compound  space group  system  theory  remark  result  lab value
Li8O8SnTi  Amm2  -  LDA+U  doubtful  harmonic mean of the directional hole effective masses 1.971 m_e  -
Mo3Ti4  I4/mmm  constrained to the V4Mo3 lattice  r2SCAN  -  ⟨d_NN⟩ 2.612 Å; mean distance d_avg of the 8 nearest atoms from the Ti site 2.667 Å  -
Heusler Co2MnSi  -  -  HSE06  -  electronic DOS in a window of about ±0.2 eV centered on the Fermi energy 0.204 states/eV per atom; degree of spin polarisation around E_F 66.04 %; maximum local spin moment 3.435 Bohr magnetons  ordered moment = 3.57 μB (Heusler, for Mn)
Ir5P5Ta4  I-4  -  PBE0-1/3  -  theoretical band-gap energy 2.87 eV  -
H6PdRb2  Fm-3m  (001) in-plane biaxial strain of +1%  PBEsol  -  V/N 17.0 A^3/atom  -
C6Cl2N2S4  P2_1/c  P = 8 GPa  rVV10  -  wavenumber of the lowest-lying optical phonon at the Brillouin zone centre (negative if imaginary) 46.47 cm^-1  -
Ta5Mn4Fe  P4/mmm  -  HSE06  -  theoretical band-gap energy 0.00 eV  -
AuSn  Pm-3m  -  PET-MAD-S 1.6 (machine-learned potential)  -  formation energy 0.06 eV per atom  AuSn (hexagonal, P63/mmc): formation enthalpy = -30.5 kJ/mol, or -0.158 eV/atom (298 K)